DFT results

When a regular Si-Si bond with added 2 H near the interface of Si4O5N2 on Si(001) (distance from interface 1 into the Si: 1.0 Å) is calculated with r2SCAN meta-GGA (remark: one site in one model; one charge is only metastable; the same calculation in HSE06 missed its lab check), the (+2/0) charge transition level above the Si VBM is -0.25 eV.

When Ta(NtBu)(NEt2)3 adsorbed on Si(100)-(2×1), with one Cl on each dimer atom (intact molecule, surface coverage 0.42 nm^-2) is calculated with r²SCAN+rVV10 (remark: the gap nearly closes, so it's sensitive to the cell and method), the Q_Bader(adsorbate), net is 0.02 e and the ΔE_vac on adsorption is -0.10 eV.

When an isolated neutral Zn–Lu atom pair (lowest-energy state found, with respect to the isolated atoms) is calculated with scalar-relativistic ωB97M-V (remark: not checked against measurements), the two-body interaction energy at 2.4 Å separation is 0.449 eV, the two-body interaction energy at 2.6 Å separation is -0.023 eV and the two-body interaction energy at 2.8 Å separation is -0.210 eV.

When the gas-phase silylation Ru(acac)2(CO)2 + Si2H6 → Ru(SiH3)(acac)(CO)2 + SiH3OC(CH3)(CHC(CH3)(O)) (acac: acetylacetonate) is calculated with PBE0-D3(BJ)//ωB97X-D3(BJ) (remark: not checked against measurements), the ΔH_rxn at 298 K is -32.1 kJ/mol.